DFT results

Crystal & Case & Functional & Remark & Smallest Bi-Bi separation within the cluster [Å] & Shortest adsorbate–H(surface) distance [Å] & Q_Bader of the cluster [e] & net Hirshfeld spin moment of the cluster [Bohr magnetons] & Cluster adhesion energy referenced to the unrelaxed gas-phase cluster in its supported shape (positive means bound) [eV] \\
\hline
Bi_4/θ-TaN(0001) with 1 ML NH occupying the next N sites & lowest flat-lying form & DFT-PBEsol & an idealized termination & 2.93 & 2.73 & -0.23 & 0.0 & 0.69 \\